DFT results

We ran r2SCAN on Ag4BaLi8 (I4/mmm) and found that its absorption of a small sphere in water (400 to 700 nm) is 49 μm²/μm³ and its absorption of a small sphere in water (700 to 1350 nm) is 2.7 μm²/μm³.

We ran r2SCAN on Ag4GaSr2Zn3 (P-4m2) and found that its field gradient Vzz (Sr) is 0.83 ×10²¹ V/m², its field gradient's asymmetry (Sr) is 0.42, its quadrupole coupling size (Sr) is 6.11 MHz, its highest NQR line (Sr) is 1.00 MHz, its field gradient Vzz (Ga) is -1.90 ×10²¹ V/m² and its field gradient's asymmetry (Ga) is 0.00.

When AcO6PuRh (P312) is calculated with r2SCAN+U, the energy above hull is 114 meV/atom and the density is 8.17 g/cm³.

We ran r2SCAN+U on Fe2O9Sr3Te (P-3m1) and found that its electron mass (in the ab plane) is 2.1 m_e and its electron mass (along c) is 8.1 m_e.

When CaSe (P6_3/mmc) is calculated with r2SCAN+rVV10, the field gradient Vzz (Ca) is -0.57 ×10²¹ V/m², the field gradient's asymmetry (Ca) is 0.00, the quadrupole coupling size (Ca) is 0.562 MHz, the highest NQR line (Ca) is 0.120 MHz, the field gradient Vzz (Se) is 2.55 ×10²¹ V/m² and the field gradient's asymmetry (Se) is 0.00.

We ran r2SCAN shifted to the HSE06 gap on NaLiLu2F8 (Cmcm) and found that its onset of direct absorption at 1 per μm is 9.82 eV, its theoretical onset above band gap is 0.28 eV, its onset of direct absorption at 10 per μm is 10.80 eV, its direct absorption at 589 nm is 0.00 per μm and its efficiency of an ideal solar cell 0.5 μm thick by direct absorption is 0.0 %.

We ran r2SCAN on Cr2Mn5N2 (C2/m) and found that its states at the Fermi level per eV per atom of its element (Cr 3d) is 0.53, its states at the Fermi level per eV per atom of its element (Mn 3d) is 0.51 and its states at the Fermi level per eV per atom of its element (N 2p) is 0.13.

When MgPd2In6 (C2/m) is calculated with r2SCAN, the quadrupole coupling size (Pd) is 31.4 MHz and the highest NQR line (Pd) is 8.62 MHz.

We ran r2SCAN+rVV10 on Ag2CsP2Rb3 (Pm) and found that its formation energy is -0.4 eV per atom.

We ran r2SCAN+U on La3O7Pu (Cmcm) and found that its mean Bader basin volume (La) is 18.8 Å³, its mean Bader basin volume (Pu) is 15.2 Å³ and its mean Bader basin volume (O) is 15.1 Å³.

When F8LaNa2Sr (I-4m2) is calculated with HSE06, the theoretical band gap is 0.0 eV.

We ran r2SCAN on C3Cr4Fe3Sc2 (C2/c) and found that its mean Bader basin volume (Sc) is 10.0 Å³, its mean Bader basin volume (Cr) is 10.2 Å³, its mean Bader basin volume (Fe) is 16.0 Å³ and its mean Bader basin volume (C) is 10.7 Å³.

We ran r2SCAN+rVV10 on C14H20ClN (P2_1) and found that its field gradient Vzz (N) is -2.57 ×10²¹ V/m², its field gradient's asymmetry (N) is 0.02, its quadrupole coupling size (N) is 1.27 MHz, its highest NQR line (N) is 0.957 MHz, its field gradient Vzz (Cl) is 2.97 ×10²¹ V/m² and its field gradient's asymmetry (Cl) is 0.27.

We ran r2SCAN+rVV10 on InPu3Rb3S8 (R-3m) and found that its states at the Fermi level per eV per atom of its element (In 5s) is 0.009, its states at the Fermi level per eV per atom of its element (In 5p) is 0.001, its states at the Fermi level per eV per atom of its element (Pu 6d) is 0.039, its states at the Fermi level per eV per atom of its element (Pu 5f) is 2.63 and its states at the Fermi level per eV per atom of its element (S 3p) is 0.028.

When BaBr6HgPa (P-31c) is calculated with r2SCAN+rVV10, the sizes of spin moments (with spin-orbit coupling, Pa) is 0.90 μB and the net spin moment (with spin-orbit coupling) is 0.93 μB per formula unit.

When O3Y2 (Pbca) is calculated with r2SCAN, the mean Bader basin volume (Y) is 12.8 Å³ and the mean Bader basin volume (O) is 15.3 Å³.

When BCaFeN (P4/nmm) is calculated with HSE06, the theoretical band gap is 0.0 eV.

We ran r2SCAN on AuPtY2 (Pmc2_1) and found that its reflectance (450 nm) is 41 %, its reflectance (550 nm) is 44 %, its reflectance (633 nm) is 53 % and its reflectance (650 nm) is 54 %.

We ran r2SCAN on Au5Ba6Sb (Immm) and found that its states at the Fermi level per eV per atom of its element (Ba 5d) is 0.93, its states at the Fermi level per eV per atom of its element (Au 5d) is 0.046, its states at the Fermi level per eV per atom of its element (Sb 5s) is 0.025 and its states at the Fermi level per eV per atom of its element (Sb 5p) is 0.31.

When BBe2F2O3Rb (R-3c) is calculated with r2SCAN + spin-orbit coupling, the valence spin splitting is 0.00 meV, the valence spin splitting coefficient α is 0.00 eV Å, the conduction spin splitting is 0.00 meV and the conduction spin splitting coefficient α is 0.00 eV Å.

When Nb6O29Sr14 (P1) is calculated with r2SCAN shifted to the HSE06 gap, the refractive index at long wavelengths is 1.92, the electronic permittivity is 3.69, the refractive index at 589 nm is 1.96, the birefringence at long wavelengths is 0.017, the birefringence at 589 nm is 0.019 and the Abbe number is 34.

We ran r2SCAN on Cr5Ir6Si (Immm) and found that its largest spin moment within a sphere is 2.71 μB.

We ran r2SCAN on MgNiSi2 (Cmcm) and found that its permittivity at 633 nm (ε1) is 1.6 and its permittivity at 633 nm (ε2) is 33.

When AgNi2S4 (Fd-3m) is calculated with r2SCAN, the permittivity at 633 nm (ε1) is -0.09 and the permittivity at 633 nm (ε2) is 14.

We ran r2SCAN on PSc8Se3Te4 (R-3m) and found that its volume is 23 Å³ per atom.

We ran HSE06 on Ba3ZrV2O9 (C2) and found that its theoretical least direct gap is 2.56 eV.

When SrLaAu2 (P4/mmm) is calculated with r2SCAN, the states at the Fermi level per eV per atom of its element (Sr 4d) is 0.71, the states at the Fermi level per eV per atom of its element (La 5d) is 1.05, the states at the Fermi level per eV per atom of its element (La 4f) is 0.16 and the states at the Fermi level per eV per atom of its element (Au 5d) is 0.089.

When ordered In2.5Ga0.5Sn (Pbam) is calculated with r2SCAN, the volume is 26 Å³ per atom.

We ran r2SCAN+rVV10 on C10H13ClN4O (Cc) and found that its energy above hull is 216 meV/atom, its cohesive energy is 4.68 eV/atom and its density is 1.54 g/cm³.

We ran r2SCAN on V4Ru5Ir (C2/m) and found that its reflectance (450 nm) is 68 %, its reflectance (550 nm) is 65 %, its reflectance (633 nm) is 66 % and its reflectance (650 nm) is 66 %.

We ran r2SCAN on CGaMoV (P6_3mc) and found that its mean Bader charge (V) is 1.23 e, its mean Bader charge (Mo) is 0.83 e, its mean Bader charge (Ga) is -0.43 e and its mean Bader charge (C) is -1.62 e.

We ran r2SCAN on Ag2CaGa4Y (Amm2) and found that its shear modulus is 47.2 GPa, its Young's modulus is 117 GPa, its Poisson ratio is 0.24, its density is 6.61 g/cm³, its hydrostatic bulk modulus is 75.0 GPa and its universal anisotropy index is 0.28.